First-principles data

Rb2BiSbO4 (C2) | r2SCAN | Sb–neighbour distance averaged over the 4 closest atoms: 2.084 Å | Bi–neighbour distance averaged over the 4 closest atoms: 2.198 Å
ordered Mg0.5Cd0.5SiSb1.5As0.5 (P1) | HSE06 | Sb–neighbour distance averaged over the 4 closest atoms: 2.697 Å
MgSb2F8 (C2/m) | r2SCAN+D3(BJ) | Sb–neighbour distance averaged over the 4 closest atoms: 2.056 Å
B3Sb2P (Cmc2_1) | r2SCAN | Sb–neighbour distance averaged over the 4 closest atoms: 2.271 Å
ordered ZnSn0.5Si0.5Sb1.5P0.5 (P1) | HSE06 | Sb–neighbour distance averaged over the 4 closest atoms: 2.676 Å
In6N2P2SbAs (P1) | r2SCAN | Sb–neighbour distance averaged over the 4 closest atoms: 2.763 Å
In4Al2NSbAs4 (Pm) | r2SCAN | Sb–neighbour distance averaged over the 4 closest atoms: 2.711 Å | As–neighbour distance averaged over the 4 closest atoms: 2.575 Å
ordered In0.25Ga0.25Al0.5Sb0.5As0.5 (Cm) | HSE06 | Sb–neighbour distance averaged over the 4 closest atoms: 2.673 Å | As–neighbour distance averaged over the 4 closest atoms: 2.550 Å
ordered In0.25Ga0.75Sb0.75As0.25 (Pmm2) | r2SCAN | Sb–neighbour distance averaged over the 4 closest atoms: 2.701 Å
Ir2BiSbP2 (P21) | r2SCAN | Sb–neighbour distance averaged over the 4 closest atoms: 2.680 Å | Bi–neighbour distance averaged over the 4 closest atoms: 2.718 Å
BiSbS2O2 (Cmcm) | r2SCAN | Sb–neighbour distance averaged over the 4 closest atoms: 2.197 Å
ordered Ga0.6Al0.4Sb (C2) | r2SCAN | Sb–neighbour distance averaged over the 4 closest atoms: 2.664 Å
MgGeSb2O8 (C2/m) | HSE06 | Sb–neighbour distance averaged over the 4 closest atoms: 1.879 Å
RbSbO2 (C2/c) | r2SCAN | Sb–neighbour distance averaged over the 4 closest atoms: 2.077 Å